First-principles data

Crystal	Space group	System	Functional	Remark	Result
orthorhombic Sr2SiO4	Fddd, No. 70	-	PBE0+SOC	-	lowest optical phonon at the zone centre (negative if imaginary) 70.55 cm⁻¹
ZnTa2O6	P42/mnm	+1.5% uniaxial strain along [001]	DFT-r2SCAN	without LO-TO splitting	top optical phonon 890 cm-1
rhombohedral CaIn4Sb2	R-3m, No. 166	-	DFT-PBEsol	doubtful: the cell is unstable against strain in DFT	elastic constant C11 42.35 GPa; elastic constant C12 50.29 GPa; elastic constant C13 27.07 GPa; elastic constant C33 63.19 GPa; elastic constant C44 -23.65 GPa
CrB-type CaSi	Cmcm	-	DFT (LDA)	-	density of states within about 0.2 eV of the Fermi level 0.479 states/eV per atom; mean Fermi velocity 3.700 10⁵ m/s
monoclinic GaPS2Se2	C2, No. 5	-	DFT-PBEsol	-	hole mass (harmonic mean over directions) 0.622 m_e; shear modulus (Hill average) 15.28 GPa; Young's modulus (Hill average) 37.38 GPa; Poisson's ratio (Hill average) 0.223; longitudinal speed of sound in a polycrystal 3.378 km/s
monoclinic ScInAl2N4	P2/m, No. 10	biaxially strained by +2% in the (001) plane, cell otherwise fixed	M06	-	computed band gap 3.64 eV
Mg3ZnO4	P4/nmm	-2.25% biaxial strain in the (001) plane, other dimensions held	DD-RSH-CAM	-	computed smallest direct gap 7.403 eV
orthorhombic Si3CSn2	Imm2, No. 44	-	DFT-PBEsol	-	transverse speed of sound in a polycrystal 2.840 km/s; elastic Debye temperature 346.2 K
tetragonal Ba2TlNbO6	I4/m, No. 87	-	DFT-r2SCAN	-	static permittivity 38.6
trigonal SnGeSi	P3m1, No. 156	+1% equibiaxial strain in (0001)	DFT-r2SCAN	-	lattice constant a 4.215 Å; lattice constant c 10.19 Å; density 4.649 g/cm³; mean distance to the nearest neighbour 2.506 Å; shortest distance from Si to its first shell of neighbours 2.348 Å; longest distance from Si to its first shell of neighbours 2.590 Å
orthorhombic Ta3WCo2	Fmm2, No. 42	-1.5% equibiaxial strain in (001)	DFT-HSE06	-	density of states within about 0.2 eV of the Fermi level 0.626 states/eV per atom; energy relative to the unstrained cell 6.687 meV/atom; mean in-plane stress, positive in tension -4.919 GPa
orthorhombic TiAg	Pmma, No. 51	-2.4% equibiaxial strain in (010)	DFT-r2SCAN	-	density of states within about 0.2 eV of the Fermi level 0.746 states/eV per atom; mean Fermi velocity 3.835 10⁵ m/s; spin polarisation near the Fermi level -4.81 %; largest spin moment on one atom 1.103 μB; mean in-plane stress, positive in tension -3.954 GPa